Computed values

With PBE0-D3(BJ)//ωB97X-D3(BJ), we obtain for the gas-phase negative-ion formation process FeO + e⁻ → O⁻ + Fe (remark: not checked against measurements) a thermochemical threshold at 0 K of 2.77 eV.

Calculations on β-Ga2O3 (C2/m) with Ge on 4.17% of the Ga sites (1.6×10²¹ cm⁻³) (periodic array of neutral dopants, site beside 4 O, at the undoped r2SCAN lattice, site symmetry m, no spin-orbit coupling) with DFT (r2SCAN) (remark: not checked against measurements; another form is close in energy, and other methods may prefer it) yield a Fermi velocity relative to that of the undoped band, corrected for supercell zone folding of 1, a band-unfolding weight on the Fermi surface of 94 %, a Ge character of the band at the Fermi surface of 5.9 % and a projection of the pristine host band onto the atom the dopant replaces, at the Fermi surface of 2.0 %.

Calculations on an O atom (bonded to 2 In, 1 Ga and 1 Zn; 3.40 Å from the defect) at interstitial H (charge +1; as a hydroxyl; nearest metals In at 2.6 Å, In at 2.7 Å, In at 2.7 Å, Zn at 2.8 Å and Ga at 3.2 Å) in amorphous In-Ga-Zn oxide (In:Ga:Zn = 2:1:1) with DFT (r2SCAN) (remark: such values missed their lab check; a learned potential made the glass) yield an electric quadrupole coupling constant C_Q of the O-17 nucleus of 2.16 MHz and an electric field gradient asymmetry parameter of 0.81.

With transition-state theory on r2SCAN+rVV10, we obtain for the reaction HfCl4 → HfCl3* + Cl* at a full inhibitor layer of trimethoxy(propyl)silane (bound by Si(nPr)(OMe)3 → SiC6H15O3* + ½ H2; 1.9 per nm²) on Ru(0001) (clean surface) (A = 1.57 nm², P = 10 Pa) (remark: not checked against measurements; from a constrained structure, not a true saddle; the inhibitors move aside, over an unknown barrier; the top may be a constrained point on the way into the layer; with estimated vibrations) an Arrhenius activation energy of the surface reaction starting from the adsorbed state at 250 °C of 0.66 eV, a log10 of the prefactor of the reaction from the adsorbed state in s⁻¹ at 250 °C of 13.5, a decadic logarithm of the rate coefficient in s⁻¹ for reaction out of the adsorbed state at 250 °C of 7.1, a log10(k_−1/s⁻¹) for the reverse step at 250 °C of -4.4 and a log10 of the fraction of impinging molecules that react at 250 °C of -1.6.

With DFT (r2SCAN), we obtain for a Zn atom (with a share of the trapped electrons; neighbours O at 1.91 and 2.03 Å; nearest metal Ga at 2.51 Å; 1.72 Å from the defect) at an O vacancy (charge 0; the missing O was bonded to 2 In, 1 Ga and 1 Zn; nearest metals Ga at 1.6 Å, Zn at 1.7 Å, In at 2.5 Å, In at 3.2 Å and Ga at 3.8 Å) in amorphous InGaZnO4 of low density (5.24 g/cm³) (remark: such values missed their lab check; a learned potential made the glass) a C_Q(⁶⁷Zn) of 40.2 MHz and an electric field gradient asymmetry parameter of 0.52.

Calculations on the reaction OH* + aniline → NHPh* + H2O on a-SiO2 with an OH site density of 4.1 sites/nm² (1.45 nm² surface unit cell) with ωB97M-V//r2SCAN+rVV10 (remark: not checked against measurements; one patch of a glass that a learned potential made; the slab has a lower form) yield an E(separated products) − E(separated reactants) of 0.40 eV.

Calculations on a W_{Zr} center in ordered Hf0.5Zr0.5O2 (P21) (atomically ordered alloy) with DD-RSH-CAM (remark: the carriers may be the host's own; a charge may not be stable; a further charge may be stable) yield a lowest stable charge state of -4 e.

With ωB97M-V//ωB97X-D3(BJ), we obtain for gaseous PFCl2 (name: dichlorofluorophosphine) a cation relaxation energy (E_relaxed − E_neutral geometry) of -0.67 eV.

Calculations on AlHI adsorbed on the Al-terminated θ-CuAl2(001) surface with optB88-vdW//rev-vdW-DF2 (remark: the same calculation in rev-vdW-DF2 missed its lab check) yield a formation energy with respect to solid Al and gas-phase HI of -1.86 eV.

Calculations on the wet-etch step in which HCl in water breaks the Si-O bond of the SiO2 cluster model Si(OSiH3)F2-OSiH3 (3 further explicit waters, etchant at 1 mol/L, its parts already together, a second alternative to the lowest path found, associative path) with r2SCAN-D4/SMD//B3LYP-D4 (remark: this method missed its lab check) yield a ΔG‡ at 25 °C (maximum rise in G from the reactants or any prior minimum) of 106.5 kJ mol⁻¹.

Calculations on the reaction O-H* + HfCl4 → O-HfCl3* + HCl at a full inhibitor layer of (dimethylamino)trimethylsilane (bound by SiMe3(NMe2) + H* → SiC3H9* + C2H7N; 3.9 per nm²), less one molecule per cell, on a-Ta2O5 with an OH site density of 4.7 sites/nm² (A = 1.27 nm², P = 10 Pa) with transition-state theory on ωB97M-V//r2SCAN+rVV10 (remark: not checked against measurements; one patch of a glass that a learned potential made; the slab has a lower form; with estimated vibrations) yield a log10 of the net rate per site in s⁻¹ at 150 °C, ignoring competing reactions of -1.1, a log10 of the net rate per site in s⁻¹ at 250 °C, ignoring competing reactions of -1.0 and a log10 of the net rate per site in s⁻¹ at 350 °C, ignoring competing reactions of -0.9.

Calculations on gaseous Ge(CH2Ph)Cl3⁻ (doublet, anion of: (benzyl)trichlorogermane) with ωB97X-D3(BJ) yield a distance between the central Ge atom and a coordinating C atom of 1.989 Å, a min. Ge-Cl distance (centre to ligand) of 2.228 Å, a longest center-to-ligand Ge–Cl distance of 2.379 Å, a smallest C–Ge–Cl valence angle of 97 degrees, a largest C–Ge–Cl bond angle of 100 degrees and a Cl-Ge-Cl bond angle (min.) of 100 degrees.

With DFT (r2SCAN), we obtain for Hf0.5Zr0.5O2 (polar orthorhombic Pca2₁) doped with Sr on 3.12% of the cation sublattice and charge-balanced by vacancies on 1.56% of O sites ((111) film, -3% biaxial strain, Zr16Hf15SrO63 SQS cell, single domain, axis 1 = long axis, axis 3 ∥ P (fluorite reference)) (remark: not checked against measurements) an effective piezoelectric coefficient d33,f of a clamped film along the film normal of -6.04 pm/V.

Calculations on the gas-phase reaction SeH(NHMe) → SeH2 + HN=CH2 with ωB97M(2)//PBE0-D3(BJ) (remark: not checked against measurements) yield a ΔH(298 K) of reaction of 27.7 kJ mol⁻¹.

Calculations on an O atom (bonded to 3 Ga; 3.75 Å from the defect) at an O vacancy holding two H (charge 0; as two H on metals; the missing O was bonded to 3 Ga; nearest metals Ga at 1.6 Å, Ga at 1.8 Å, Ga at 2.7 Å, Ga at 2.8 Å and Ga at 3.4 Å) in amorphous Ga2O3 with LAK on r2SCAN geometries (remark: such values missed their lab check; a learned potential made the glass) yield an electric quadrupole coupling constant C_Q of the O-17 nucleus of 5.70 MHz.

Calculations on the ligand transfer F* + AlCl3 → Cl* + AlFCl2, which hands Cl to a top Al atom (originally bonded to 3 O and 3 F) on fluorinated alpha-Al2O3(0001), 15.3 F/nm² (surface unit cell of 1.37 nm²) with RPBE//r2SCAN+rVV10 (remark: r2SCAN+rVV10 missed its lab check on barriers; a surface atom is also pulled from its site; this method's largest rise lies between other states) yield an intrinsic barrier from the adsorbed state of 1.43 eV, a transition-state energy vs. reactants at infinite separation of 1.79 eV and a transition-state energy relative to the adsorbed products of 0.74 eV.